Simulation summary

At the r2SCAN+D3(BJ) level, a (10-10)-oriented Sc3ZnN surface (R-3c, no. 167) (7.1 Å thick film) shows a WF of 3.13 eV.

At the DFT (PBEsol) level, a slab cut parallel to the (110) plane of RuCuZn2 (t ≈ 8 Å, outermost Cu atoms replaced with Pd) shows a WF of 4.88 eV.

At the v2-sregTM level, a slab cut parallel to the (010) plane of YPt2In (thickness ≈ 9 Å, indices referred to the ordered cell, Cd substituted for the outermost In) shows a WF of 4.18 eV.

At the vdW-DF2 level, a slab cut parallel to the (110) plane of Y4PtIn3 (~10 Å thick, indexed on the ordered crystal's axes) shows a WF of 3.81 eV.

At the DFT-LDA level, a (10-10)-oriented VCu2 surface (P6/mmm, no. 191) (10.7 Å thick film) shows a WF of 5.33 eV.

According to hybrid DFT (HSE06), a slab cut parallel to the (110) plane of MoRu2Al (t ≈ 8 Å, outermost Ru atoms replaced with Co) (remark: doubtful) has a WF of 4.56 eV.

According to DFT (r2SCAN), a slab cut parallel to the (001) plane of Ni2AuCu8 (thickness ≈ 11 Å, indices referred to the ordered cell, Pt substituted for the outermost Cu) has a WF of 4.85 eV.

According to DFT (r2SCAN), a (0 0 1)-oriented Nb6Mo5Rh surface (Immm, no. 71) (20.3 Å thick film) has a WF of 4.57 eV.

At the DFT (r2SCAN) level, a slab cut parallel to the (010) plane of Ti5TaCo6 (~12 Å thick ({110} of the parent cubic lattice), outermost Co replaced by Ir) (remark: doubtful) shows a WF of 4.50 eV.

At the DFT (r2SCAN) level, the (110) surface of V4MoIr5 (P4/mmm) (3.9 Å film) shows a WF of 4.69 eV.

At the hybrid DFT (HSE06) level, a (0 1 0)-oriented La8AgCu2 surface (C2/m, no. 12) (7.7 Å thick film) shows a WF of 2.92 eV.

At the PBEsol+D3 level, the (3 1 1) surface of purple plague (AuAl2) (16.3 Å thick film) shows a WF of 4.55 eV.

At the DFT (PBEsol) level, a (1 1 0)-oriented PdNiCu surface (I4mm, no. 107) (5.6 Å thick film) shows a WF of 5.00 eV.

At the DFT (PBEsol) level, the (100) surface of Ti3Co (Imm2) (5.7 Å film) shows a WF of 3.63 eV.

At the DFT (r2SCAN) level, a (10-10)-oriented Y6AlSb2 surface (P-62m, no. 189) (14.1 Å thick film) shows a WF of 3.08 eV.

According to BEEF-vdW, a (1 1 0)-oriented AuSn4 surface (I4_1/a, no. 88) (4.4 Å thick film) has a WF of 4.41 eV.